Simulation summary

formula & case & functional & remark & result \\
\hline
amorphous gallium-zinc oxide (1:5 Ga:Zn) & Zn atom (bonded to 4 O; 3.60 Å from the defect) at an O vacancy (charge 0; the missing O was bonded to 2 Ga and 1 Zn; nearest metals Ga at 1.3 Å, Ga at 1.5 Å, Zn at 2.6 Å, Zn at 3.1 Å and Zn at 3.1 Å) & HSE06 on r2SCAN geometries & such values missed their lab check; a learned potential made the glass & ⁶⁷Zn quadrupolar coupling constant C_Q 22.2 MHz \\
amorphous Ga-Zn oxide (Ga:Zn = 1:1) & Zn atom (bonded to 4 O; 2.60 Å from the defect) at interstitial H (charge +1; as a hydroxyl; nearest metals Ga at 2.4 Å, Zn at 2.6 Å, Zn at 2.9 Å, Ga at 3.2 Å and Zn at 3.2 Å) & HSE06 on r2SCAN geometries & such values missed their lab check; a learned potential made the glass; includes a lasting rearrangement of the glass & ⁶⁷Zn quadrupolar coupling constant C_Q 31.1 MHz \\
amorphous In-Zn oxide (In:Zn = 1:5) & Zn atom (bonded to 4 O; 3.60 Å from the defect) at an O vacancy (charge 0; the missing O was bonded to 1 In and 3 Zn; nearest metals Zn at 1.6 Å, Zn at 2.1 Å, Zn at 2.3 Å, In at 2.6 Å and Zn at 3.3 Å) & r²SCAN & such values missed their lab check; a learned potential made the glass & ⁶⁷Zn quadrupolar coupling constant C_Q 18.1 MHz; η (EFG) 0.73 \\
amorphous indium-zinc oxide (1:2 In:Zn) & Zn atom (bonded to 4 O; 2.97 Å from the defect) at interstitial H (charge +1; as a hydroxyl; nearest metals Zn at 2.4 Å, Zn at 2.5 Å, In at 2.7 Å, In at 2.7 Å and Zn at 3.0 Å) & HSE06 on r2SCAN geometries & such values missed their lab check; a learned potential made the glass; the sign means little, as η is near 1 & ⁶⁷Zn quadrupolar coupling constant C_Q -22.7 MHz \\